Calculated properties

4H-SiC [P63mc], Zr on C's site, 4H polytype, quasi-cubic (k) C site, charge +1, 1 unpaired electron, Zr relaxed off the site, no free-carrier scattering, 1e20 defects/cm³, 300 K, relaxation-time approximation / r²SCAN + T-matrix and Boltzmann transport (remark: this method missed its lab check on dopants that give free carriers; the defect's scattering is probably a little low; leaves out scattering by the defect's spin or reorientation) / phonon frequency at 50% cumulative lattice thermal conductivity: 2.1 THz / cutoff phonon mean free path for 50% accumulation of κ_lat: 2300 nm